PbCu2O2 (C2/c)
functional: DFT-r2SCAN
total magnetic moment per atom: 0.0 Bohr magnetons per atom

MnGa2 (P4/mmm)
functional: DFT-r2SCAN
total magnetic moment per atom: 0.0 Bohr magnetons per atom